Simulation summary

tetragonal WMoVCrC2 (P4mm, #99) by HSEsol => lowest zone-centre optic mode frequency (negative when imaginary) 131.3 1/cm
rhombohedral Mg5SSe3Te (R3m, #160) by DFT-PBEsol => lowest zone-centre optic mode frequency (negative when imaginary) 28.29 1/cm
rhombohedral NiGeO3 (R3c, #161), on the lattice of NiSnO3 by DFT (r2SCAN) => lowest zone-centre optic mode frequency (negative when imaginary) 106.6 1/cm
trigonal MgYAu2Hg2 (P-3m1, #164) by PET-OMAD-S (machine-learned potential) => lowest zone-centre optic mode frequency (negative when imaginary) 37.54 1/cm
CaMg2Te3 (Immm) by PET-OMAD-S (machine-learned potential) => lowest zone-centre optic mode frequency (negative when imaginary) 64.57 1/cm
In2Al4P3As3 (P3m1) by GFN1-xTB (tight binding) => lowest zone-centre optic mode frequency (negative when imaginary) 18.70 1/cm
MgCu5 (Cmmm) by DFT-PBEsol => lowest zone-centre optic mode frequency (negative when imaginary) 143.2 1/cm
CoIrGe2 (Pmn21), +2% uniaxial strain along [010] by DFT (r2SCAN) => lowest zone-centre optic mode frequency (negative when imaginary) 84.12 1/cm
TiRhAg2 (I4/mmm) by MACE-MPA-0 (machine-learned potential) => lowest zone-centre optic mode frequency (negative when imaginary) 103.6 1/cm
ScZrZnCd (I4/mmm) by DFT (r2SCAN) => lowest zone-centre optic mode frequency (negative when imaginary) 82.97 1/cm
monoclinic InSiTe3 (C2/m, #12) by r²SCAN+rVV10 => lowest zone-centre optic mode frequency (negative when imaginary) 40.17 1/cm
rhombohedral BeMg3TeS3 (R3m, #160) by DFT (r2SCAN) => lowest zone-centre optic mode frequency (negative when imaginary) 98.27 1/cm